r2SCAN meta-GGA predicts that CaSc<sub>5</sub>Zn<sub>6</sub> intermetallic (Immm) has a product of resistivity and electron mean free path along the least favourable axis of 24.0 ×10⁻¹⁶ Ω m².
r2SCAN meta-GGA predicts that GdHF<sub>10</sub>B<sub>2</sub> (P2<sub>1</sub>/m) has a formation energy of -3.3 eV per atom.
r2SCAN meta-GGA gives Mg<sub>4</sub>PdAu<sub>5</sub> intermetallic (P4/mmm) an unscreened free-carrier plasma energy ħω_p of 7.26 eV, a plasmonic quality factor −ε<sub>1</sub>/ε<sub>2</sub> at 633 nm of 1.6, a fraction of incident sunlight absorbed by an opaque specimen of 19 %, a visible light transmittance of a 10 nm film of 28 %, a spectral extent of optical hyperbolicity of 0.00 eV and an average interband ε₂ between 800 and 2500 nm of 36.
r²SCAN+rVV10 predicts that CsZnUSe3 (Cmcm) has a formation energy of -1.4 eV per atom.
r2SCAN meta-GGA predicts that Mg<sub>4</sub>HfPd<sub>5</sub> intermetallic (P4/mmm) has a Mg–Pd nearest-neighbor distance of 2.74 Å and a Hf–Pd nearest-neighbor distance of 2.80 Å.
HSE06 hybrid DFT gives the rubidium potassium erbium chloride Rb<sub>2</sub>KErCl<sub>6</sub> (P2<sub>1</sub>/c) (remark: 4f levels left out) a theoretical band gap of 6.9 eV.
r²SCAN+U predicts that AmCu<sub>2</sub>Ba<sub>2</sub>TlO<sub>7</sub> (Pmm2) has a volume per atom of 15 Å³ per atom.
r2SCAN meta-GGA gives LaPt<sub>3</sub>In<sub>2</sub> intermetallic (Pnma) an orbital-resolved DOS at E<sub>F</sub> for La 5d (eV⁻¹ per La atom) of 0.40, an orbital-resolved DOS at E<sub>F</sub> for La 4f (eV⁻¹ per La atom) of 0.053, an orbital-resolved DOS at E<sub>F</sub> for Pt 5d (eV⁻¹ per Pt atom) of 0.20, an orbital-resolved DOS at E<sub>F</sub> for In 5s (eV⁻¹ per In atom) of 0.067 and an orbital-resolved DOS at E<sub>F</sub> for In 5p (eV⁻¹ per In atom) of 0.28.
r2SCAN meta-GGA predicts that HfCuIn intermetallic (P6<sub>3</sub>mc) has a theoretical E<sub>g</sub> (with SOC) of 0.00 eV.
r²SCAN+rVV10 predicts that C<sub>6</sub>H<sub>6</sub>IN (P3<sub>2</sub>) has a magnitude of C<sub>Q</sub>(I) of 1709 MHz and a highest ν<sub>NQR</sub>(I) of 513 MHz.
r2SCAN meta-GGA predicts that Ag4Au4Sb (I4/mmm) has a R(450 nm) of 64 %, a R(550 nm) of 68 %, a R(633 nm) of 73 % and a R(650 nm) of 72 %.
r²SCAN+rVV10 predicts that NpTl<sub>2</sub>GeS<sub>4</sub> (P2/m) has a Bader volume averaged over Tl sites of 29.3 Å³, a Bader volume averaged over Np sites of 19.2 Å³, a Bader volume averaged over Ge sites of 17.0 Å³ and a Bader volume averaged over S sites of 26.6 Å³.
r²SCAN+U gives CaMg30TiO32 (P4/mmm) a formation energy of -3.0 eV per atom.
r2SCAN meta-GGA predicts that Y6Co2Pd (Immm) has a volume per atom of 24 Å³ per atom.
r2SCAN meta-GGA gives PdAl<sub>7</sub> intermetallic (Cmcm) an orbital-resolved DOS at E<sub>F</sub> for Pd 4d (eV⁻¹ per Pd atom) of 0.19 and an orbital-resolved DOS at E<sub>F</sub> for Al 3p (eV⁻¹ per Al atom) of 0.22.
r²SCAN+rVV10 gives C<sub>8</sub>H<sub>16</sub>Ba<sub>2</sub>O<sub>14</sub> (P-1) an E(VB) − E(VB−1) of 0.16 eV.